Si (C2/m), +3.6% biaxial strain parallel to (010) / HSE06 (remark: doubtful) / mean electron effective mass: 0.27 electron masses [experimental value: unstrained Si (phase not stated): electron mass 0.19 m_e (light electrons (smaller of two masses))]
Ba2Pd2TeSeO12 (C2) / r²SCAN+rVV10 / mean electron effective mass: 1.63 electron masses
Hf3SiO8 (I-42m) / HSE06 / mean electron effective mass: 1.36 electron masses
PbSnS3 (Cmcm) / r²SCAN+SOC / mean electron effective mass: 0.59 electron masses
Cd4SSe2Te (P-4m2), +1% axial strain along [001] at fixed cross-section / PBEsol / mean electron effective mass: 0.05 electron masses
Cs2SnF6 (Fm-3m) / TM / mean electron effective mass: 0.65 electron masses
CsGaSe2 (C2/c) / PBEsol (remark: doubtful: two programs disagree under PBEsol) / mean electron effective mass: 0.62 electron masses
Rb6H4ClF (C2/m), constrained to the K6H4ClF lattice / PBEsol / mean electron effective mass: 0.54 electron masses
C4H11NO2Se (Pmn2_1), constrained to the C4H11NO2S lattice / HSE06+D3 / mean electron effective mass: 0.99 electron masses
MgCdZnTe3 (P63mc) / HSE06 / mean electron effective mass: 0.13 electron masses
LiMgFeO3 (Imm2), uniaxial strain ε = -1.5% along [001] / r2SCAN / mean electron effective mass: 3.07 electron masses
Li2RaTiSe4 (I-42m) / r2SCAN / mean electron effective mass: 2.42 electron masses
C6H11NO2 (P-1), uniaxial strain ε = +0.5% along [010] / r²SCAN+D3(BJ) (remark: doubtful: a label or description may not fit the structure that was computed) / mean electron effective mass: 2.38 electron masses
GaAlSe2 (P-6m2), -3% biaxial strain in the (0001) plane / rMGGAC / mean electron effective mass: 0.73 electron masses
Ge3Si3N8 (R3) / LAK / mean electron effective mass: 0.36 electron masses
Cu2ZnSiS2Se2 (Fmm2), at 4 GPa / PBEsol / mean electron effective mass: 0.16 electron masses
LuSiO (R-3m) / TM (remark: doubtful) / mean electron effective mass: 0.27 electron masses
Na2SiSe3 (Cmc21) / HSE06 / mean electron effective mass: 0.30 electron masses
Zr2SnS6 (P-3m1), -3.6% biaxial strain in the (0001) plane, other dimensions held / HSE06+D3 / mean electron effective mass: 0.50 electron masses
Li4OBr2 (I4/mmm), +1% biaxial strain parallel to (110) / r2SCAN / mean electron effective mass: 0.45 electron masses
La2ScInO6 (P2_1/c) / HSE06 / mean electron effective mass: 0.55 electron masses
Ge3AsO4F3 (R3), 2 GPa / r2SCAN / mean electron effective mass: 1.01 electron masses
Ba2SiO4 (P2_1/m), -1.2% biaxial strain parallel to (100) / r2SCAN / mean electron effective mass: 0.47 electron masses
Y2Zr2Se7 (C2/m) / optPBE-vdW (remark: doubtful) / mean electron effective mass: 1.16 electron masses